First-principles data

## Cu10Al6TiTe16 (I-43m)
DFT-HSE06 results
calculated band gap: 1.93 eV